Simulation summary

## AgSe (space group F-43m), (110) surface, 6.3 Å film
revPBE+D3(BJ) results
density of states within about 0.2 eV of the Fermi level: 1.402 states/eV per atom

## S3 Se1 Sn1 Ta1 (space group Pm), ultrathin sheet, 1-layer slab
LDA results
density of states within about 0.2 eV of the Fermi level: 0.373 states/eV per atom